Calculated properties

According to PBEsol, F6SnSr in R-3m, no. 166 has a conduction-band effective mass of 0.57 m_0.
According to rev-vdW-DF2, NaSTl in P4/nmm, no. 129 has a conduction-band effective mass of 0.26 m_0.
At the r2SCAN level, BaYSe2F in P4/mmm shows a conduction-band effective mass of 0.35 m_0.
According to rVV10, HfS5TeTiZr in P1, no. 1 (remark: doubtful) has a conduction-band effective mass of 0.69 m_0.
At the PBEsol level, MgSiO3 in R32 shows a conduction-band effective mass of 0.38 m_0.
According to OFR2, AsCdClO2 in P21/m, no. 11 has a conduction-band effective mass of 0.78 m_0.
At the M11-L level, Na2SiTeO6 in R3 shows a conduction-band effective mass of 0.50 m_0.
At the OFR2 level, O2Rb2Zn in I4/mmm, no. 139 shows a conduction-band effective mass of 0.55 m_0.
At the HLE17 level, Cd2Cs2S4Sr in C2/m, no. 12 shows a conduction-band effective mass of 0.41 m_0.
According to r2SCAN, PbS2Zn in Pmn21, no. 31 has a conduction-band effective mass of 0.49 m_0.
According to LDA, BeLiP in P4/nmm, no. 129 (-0.75% uniaxial strain along [001]) has a conduction-band effective mass of 0.34 m_0.
According to HSE06, CaMgRb2Sb2 in P-4m2, no. 115 has a conduction-band effective mass of 0.17 m_0.
According to PBEsol, LaScO3 (lanthanum scandate) in P21/m, no. 11 has a conduction-band effective mass of 0.74 m_0.
According to optB86b-vdW+U, Zn2InPN4 in I-4 has a conduction-band effective mass of 0.26 m_0.
According to HLE17, In3Ga2P3As2 in R3m (remark: doubtful: the gap is so narrow that the bands may be inverted) has a conduction-band effective mass of 0.05 m_0.
According to r2SCAN, Cd3Mg2Se2Te4Zn in C2, no. 5 has a conduction-band effective mass of 0.14 m_0.
According to r2SCAN, AlB2GaInN5 in Cm, no. 8 has a conduction-band effective mass of 0.37 m_0.
According to r2SCAN, GeO6Y2Zn in R3, no. 146 has a conduction-band effective mass of 0.48 m_0.
According to MVS, PbSSeZn in P3m1, no. 156 (remark: doubtful) has a conduction-band effective mass of 0.46 m_0.
At the TASK level, AsCdInS in R3m, no. 160 shows a conduction-band effective mass of 0.10 m_0.
At the r2SCAN level, Ca2F2Li2SeTe in P4mm, no. 99 shows a conduction-band effective mass of 0.40 m_0.
According to WC, CdSnO3 (cadmium metastannate) in Cmcm, no. 63 has a conduction-band effective mass of 0.14 m_0.
At the LDA level, In3O6Sc in R-3, no. 148 shows a conduction-band effective mass of 0.26 m_0.
According to OFR2, Au2CsRb in P4/mmm, no. 123 has a conduction-band effective mass of 0.25 m_0.
At the rev-vdW-DF2 level, GeLi2Te4Zn in I-42m, no. 121 shows a conduction-band effective mass of 0.20 m_0.
At the LDA level, CaIO6Tl in P312, no. 149 shows a conduction-band effective mass of 0.39 m_0.
According to LDA, BiGaK2O4 in P2/m, no. 10 has a conduction-band effective mass of 0.58 m_0.
According to r2SCAN, Lu2O2Te in P-3m1, no. 164 has a conduction-band effective mass of 0.36 m_0.
At the HSE06 level, Rb3AlGa2O6 in C2/m shows a conduction-band effective mass of 0.32 m_0.
According to TASK, Br6HgInRb in P312, no. 149 has a conduction-band effective mass of 1.19 m_0.
At the r2SCAN level, B2S3 (boron sulfide) in Cmc21, no. 36 shows a conduction-band effective mass of 0.52 m_0.
According to r2SCAN, Mg2S3Se in Pm, no. 6 has a conduction-band effective mass of 0.30 m_0.